Calculated properties

SnW2O8 in P2/c, at 600 K | r2SCAN | frequency below which heat is carried in 100 nm grains (50%): 63 cm-1 | frequency below which heat is carried in 100 nm grains (90%): 274 cm-1
Ba$_{5}$Os$_{3}$O$_{15}$Cl in P6$_{3}$cm, 600 K | r2SCAN | frequency below which heat is carried (50%): 31 cm-1 | frequency below which heat is carried (90%): 177 cm-1
Ba2AuSe in Pmmn, at 300 K | r2SCAN+rVV10 (remark: metallic, and in good metals electrons carry most of the heat; the lattice part leaves out scattering by electrons, so may be too high) | lattice thermal conductivity: 2.5 W/(m K) | isotopically pure lattice thermal conductivity: 2.5 W/(m K) | lattice thermal conductivity in 100 nm grains: 2.0 W/(m K) | lattice thermal diffusivity: 2.2 mm²/s | isochoric heat capacity: 1.13 MJ/(m³ K) | heat capacity weighted anharmonic linewidth percent of frequency: 1.6
TbOCl in P4/nmm, n-type conduction | HSE06 | Seebeck coefficient at 600 K (doping 1e+18 per cm³): -500 μV/K | Seebeck coefficient at 600 K (doping 1e+19 per cm³): -304 μV/K | Seebeck coefficient at 600 K (doping 1e+20 per cm³): -139 μV/K | Seebeck coefficient at 600 K (doping 1e+21 per cm³): -110 μV/K
Ba$_{6}$Te$_{5}$Se in C2/m | HSE06 | electronic permittivity: 5.20 | refractive index: 2.28 | birefringence: 0.001 | reflectance below the gap: 0.152 | electronic polarisability: 70.1 Å³ per formula unit
Na$_{3}$Ca$_{3}$GaP$_{4}$ in P6$_{3}$mc, 300 K | r2SCAN | cubic forces at classical thermal displacements percent of harmonic: 20 | four phonon percent of heat carrying phonons scattering: 7 | tunnelling percent of conductivity: 20
InNbO4 in C2/m, electrons | r2SCAN with spin–orbit coupling | Seebeck coefficient at 900 K (doping 1e+18 per cm³): -805 μV/K | Seebeck coefficient at 900 K (doping 1e+19 per cm³): -606 μV/K | Seebeck coefficient at 900 K (doping 1e+20 per cm³): -408 μV/K | Seebeck coefficient at 900 K (doping 1e+21 per cm³): -207 μV/K
apatite-type Ba$_{5}$V$_{3}$O$_{12}$F | r2SCAN | highest polar longitudinal frequency: 895 cm-1